Calculated properties

formula & symmetry & case & functional & remark & result \\
\hline
wurtzite AlN & P63mc & Mg on Al's site next to a vacancy of Al, charge 0, spin 1, about Cs symmetry, nucleus: N with 3 Al at 1.89 to 1.90 Å, with the most spin & DD-PBE0 on HSE06 geometries & the ground state is unsure; may be spin-contaminated & isotropic hyperfine parameter A_iso of ¹⁴N 12.7 MHz; ¹⁴N dipolar HFCC A_dip (A∥ = A_iso + 2A_dip) 18.9 MHz; C_Q(¹⁴N) 5.75 MHz; Voronoi atomic spin population ρ 0.854 electrons \\
clean Mo(110) & - & band of the antisymmetric Mo-N stretch of N bonded to C and three Mo (the lower in wavenumber of 2 such; one mode per cell) at the reacting site after the step NMe2* → NMe* + CH3* (earlier: NMe2 is adsorbed alone), cell area 1.1 nm² & rev-vdW-DF2 & the product may have lower forms & mean bond length ⟨r⟩ of the stretching bonds 2.108 Å \\
2H-tungsten disulfide & - & substitutional C on the S site, spin-polarized, total moment 0 μB at charge state 0 and 1 μB at charge state -1 & HSE06 & - & mass-weighted structural difference ΔQ = (Σ m_i ΔR_i²)^½ between charge states 0 and -1 0.92 amu^½ Å; largest shift in atomic position between the relaxed 0 and -1 charge states 0.11 Å \\
BaF2(111) surface & - & reaction Ba* + 2 F* + PMe3(g) → Ba vacancy + BaF2(PMe3)(g) at a top Ba atom (originally bonded to 7 F), 1.48 nm² surface cell & HSE06-D3(BJ)//r2SCAN+rVV10 & not checked against measurements & energy of the overall reaction per atom removed 5.24 eV \\
As vacancy near the pseudomorphic In0.5Ga0.5P/GaAs(001) interface & - & interface 1, 7.7 Å into GaAs, 4×Ga coordination & HSE06 & one site in one model; one charge is only metastable; this method missed its lab check & defect transition level (+3/+1) above E_V of GaAs -0.07 eV; energy from the +3/+1 defect transition level up to the GaAs CBM 1.32 eV; defect transition level (+3/+1) above E_V of In0.5Ga0.5P 0.28 eV; energy from the +3/+1 defect transition level up to the In0.5Ga0.5P CBM 1.47 eV; defect transition level (+2/+1) above E_V of GaAs -0.23 eV; energy from the +2/+1 defect transition level up to the GaAs CBM 1.48 eV \\
ordered Mg0.25Zn0.75Se & P-43m, no. 215 & substitutional B on the Mg site, ordered phase of the alloy & r2SCAN & - & B–Se nearest-neighbour bond length for charge +1 2.13 Å; distance of the B atom from the lattice site, charge +1 0.02 Å \\
isolated slab with 6 metal-atom layers built from bulk non-polar Pbcn HfO2 in the (010) orientation & - & 2 adsorbed H2O per face per 25 Å² surface unit cell, indices based on a 4.9 × 5.7 × 5.2 Å unit cell & r2SCAN+rVV10 & not checked against measurements; it may have no barrier to the lower form; sensitive to the arrangement of H; only metastable & mean metal–ligand bond distance ⟨d⟩ in metal layer 1 numbered from the termination with the higher vacuum level 2.081 Å; mean metal–ligand bond distance ⟨d⟩ in metal layer 2 numbered from the termination with the higher vacuum level 2.081 Å; mean metal–ligand bond distance ⟨d⟩ in metal layer 3 numbered from the termination with the higher vacuum level 2.081 Å; mean metal–ligand bond distance ⟨d⟩ in metal layer 4 numbered from the termination with the higher vacuum level 2.081 Å; mean metal–ligand bond distance ⟨d⟩ in metal layer 5 numbered from the termination with the higher vacuum level 2.081 Å; mean metal–ligand bond distance ⟨d⟩ in metal layer 6 numbered from the termination with the higher vacuum level 2.081 Å \\
HfO2 (monoclinic, P21/c) with La at 12.5% of the cation sites, clustered on neighbouring sites, and charge-balancing vacancies at 3.12% of the O sites & - & Hf28La4O62 supercell, zero stress & r2SCAN+rVV10 & - & average first-shell bond length of La 2.391 Å; average first-shell bond length of O 2.135 Å \\
bilayer of a-Al2O3 on top of a-InGaZnO4 & - & added S atom (bonded to 1 O at 1.67 Å, 1 Ga at 2.28 Å and 1 In at 2.57 Å; 1.6 Å into the amorphous InGaZnO4 from the interface) at an O vacancy with added S (charge +2; 1.6 Å into the amorphous InGaZnO4 from the interface) in a stack & PBEsol ΔSCF on HSE06 geometries & atoms' shifts narrowly missed their lab check; one small model of the interface & S 2p3/2 photoelectron binding energy E_b (from the a-InGaZnO4 valence-band top, scale anchored to one experimental line) 162.47 eV \\
Hf diffusion along the coincidence interface of Ir(111) with Ti-terminated TiN(111) & - & matched at 16:13 surface cells, rotated by 13.9°, TiN strained by 0.8% and 0.8% & r2SCAN & this method missed its lab check; an idealized interface; metastable, as the host can rebuild around the defect & Q ∥ [-101] (incl. any defect formation) 3.61 eV; Q ∥ [1-21] (incl. any defect formation) 3.61 eV; change in diffusion activation energy from bulk to boundary (direction of lowest activation energy) -0.57 eV; segregation-corrected activation energy difference, Q_gb + E_seg − Q_bulk (easiest direction) -0.52 eV \\
gaseous Nb(tBu)F4 & - & name: (tert-butyl)tetrafluoroniobium & binary-encounter-Bethe (BEB) theory on G0W0 levels//ωB97X-D3(BJ) & not checked against measurements & 100 eV total electron ionisation (EI) cross-section 19.6 Å²; 200 eV total electron ionisation (EI) cross-section 16.7 Å²; 500 eV total electron ionisation (EI) cross-section 10.4 Å²; 1000 eV total electron ionisation (EI) cross-section 6.47 Å² \\
an extra Zr atom in amorphous Ni60Nb40 & - & relaxed from the largest voids, mean over sites & RPBE on r2SCAN geometries & not checked against measurements; a learned potential made the glass; other atoms move most in some hops & insertion energy at the transition state of the easiest hop, with respect to bulk Zr 2.20 eV \\